interstitial H near the interface of HfO2 on In-terminated InP(001), 4.5 Å into the InP from interface 2, the lower cation-terminated (001) face of InP against HfO2, bonded to 1 H at charge +1, bonded to 1 In at charge -1; HSE06 hybrid DFT (remark: one site in one model; shallow levels aren't counted; the defect moves or rebonds away from this site; its depth differs with its charge); q (E_VBM ≤ EF ≤ E_CBM, InP): 1 e